DFT results

r²SCAN predicts that the 24 Ga atoms in amorphous InGaZnO_x (In/Ga/Zn molar ratio 3/2/1) (defect-free quenched configuration #3) (remark: such values missed their lab check; a learned potential made the glass) has an avg. ⁷¹Ga QCC magnitude (C_Q, all sites) of 16.4 MHz, a mean absolute ⁷¹Ga quadrupolar coupling constant C_Q over the 14 sites coordinated by 4 O atoms of 17.0 MHz and a mean absolute ⁷¹Ga quadrupolar coupling constant C_Q over the 10 sites coordinated by 5 O atoms of 15.6 MHz.
r²SCAN predicts that the 36 Ga atoms in amorphous InGaO_x (In/Ga = 1/1) (defect-free quenched configuration #5) (remark: such values missed their lab check; a learned potential made the glass) has an avg. ⁷¹Ga QCC magnitude (C_Q, all sites) of 16.2 MHz, a mean absolute ⁷¹Ga quadrupolar coupling constant C_Q over the 23 sites coordinated by 4 O atoms of 17.4 MHz and a mean absolute ⁷¹Ga quadrupolar coupling constant C_Q over the 11 sites coordinated by 5 O atoms of 14.5 MHz.